AlN, (10-10) surface, film 8.1 angstroms in thickness by MEAM (force field) => surface energy per unit area 1.6 J m⁻²
MgZn$_2$S$_3$ (R3m), Ga incorporated on the Zn sublattice (GaZn) (site 1 of 2), on 1 of 8 sublattice sites by DFT (PBEsol) (remark: doubtful: the moment doesn't fit the electron count, so bands are partly filled on this k-mesh) => calculated largest E$_g$ near the Fermi energy 1.670 eV, calculated ε(lowest unoccupied) − ε(highest occupied) 0.000 eV